| Compound | Space group | Case | Theory | Remark | Result | observed |
|---|---|---|---|---|---|---|
| Y4GeS3(01-18) surface | R-3m | - | DFT (PBEsol) | - | surface energy 0.72 J/m² | - |
| barium iron phosphide BaFe2P2 | I4/mmm | - | r2SCAN meta-GGA | - | energy of formation -0.81 eV per atom | - |
| palladium telluride PdTe5 | P-3m1 | - | the RPA on formation and cohesion (on r²SCAN's orbitals) | - | formation energy by the RPA -0.09 eV per atom; cohesive energy by the RPA 2.53 eV per atom | - |
| Sn5Se6 | C2/m | (100) surface | r2SCAN meta-GGA | perhaps lowered by a distortion | surface energy 0.17 J/m² | - |
| intermetallic ScFe8In4 | I4/mmm | - | r2SCAN meta-GGA | - | calculated band gap 0.00 eV | - |
| rock-salt LaS | Fm-3m | - | derived from VASP (r²SCAN) and from the RPA on formation and cohesion (on r²SCAN's orbitals) | - | disagreement between the RPA's formation energy and the functional's 0.138 eV per atom | - |
| mercury cadmium telluride HgCd2Te3 | Cc | - | HSE06 hybrid DFT | - | calculated least direct gap 1.01 eV | - |
| monoclinic InTaO4 | - | - | HSE06 hybrid DFT | - | calculated band gap 5.34 eV | - |
| Ag2BeSiTe4(121) surface | I-4 | - | r2SCAN meta-GGA | - | surface energy 0.37 J/m² | - |
| Ni9SiSb2 | P4/mmm | - | r2SCAN meta-GGA | - | shear modulus 82 GPa; Young's modulus 217 GPa | - |
| beta-Ti3Au | Pm-3n | (110) surface | r2SCAN meta-GGA | - | work function 3.93 eV | - |
| Ti4GeN3 | P6_3/mmc | - | r2SCAN meta-GGA | - | volume 11.1 Å³ per atom | - |
| C14 ZrFe2 | P6_3/mmc | - | r²SCAN+DMFT at 600 K with a fixed double counting | - | magnetic ions' share of the states at the poorer edge of the gap by DMFT, taken as 0 if there is no gap or a wide band sets it 0.00 %; mean lasting moment of the Fe atoms by DMFT 0.79 μB | - |
| LuSb3O9 | Cc | - | r²SCAN+rVV10 | - | energy of formation -1.82 eV per atom | - |
| As4S5 | P21/m | - | HSE06+D3 | - | calculated least direct gap 2.74 eV; density 3.58 g/cm³; energy above competing phases 16 meV/atom | density 3.385 g/cm³ (uzonite) |
| B2 ScRu | Pm-3m | - | r2SCAN meta-GGA | - | net moment 0.00 μB per atom | - |
| V2OF8 | P2/c | - | HSE06 hybrid DFT | - | volume 17.8 Å³ per atom | - |
| RuSbS | P21/c | - | r²SCAN+rVV10 | - | density 7.70 g/cm³; energy above competing phases -36 meV/atom; cohesive energy 4.74 eV/atom | density 7.76 g/cm³ (arsenopyrite type, 298 K, X-ray density) |
| AsSCl | P2_1/c | - | r²SCAN+rVV10 | - | shear modulus 8 GPa; Young's modulus 21 GPa | - |
| Ra3Ge4P6 | P2_1/m | - | r2SCAN meta-GGA | - | net moment 0.00 μB per atom | - |
| cesium sodium zinc oxide CsNaZn3O4 | Cm | (010) slab | r2SCAN meta-GGA | - | surface energy 0.69 J/m² | - |
| intermetallic PtCd | P4/mmm | - | r²SCAN+rVV10 | - | energy of formation -0.41 eV per atom | - |
| hexagonal CdS | - | - | r²SCAN+rVV10 | - | net moment 0.00 μB per atom | - |
| chalcopyrite ZnSiAs2(110) surface | I-42d | - | r2SCAN meta-GGA | - | ionization potential 5.38 eV | - |